[PET-OMAD-S (machine-learned potential)] SnCdHg2S4 (I-4) (remark: doubtful: the cell and its end members may not have kept one structure): energy of mixing from SnHg3S4 and SnCd3S4 in the I-42m structure = 1.823 meV/atom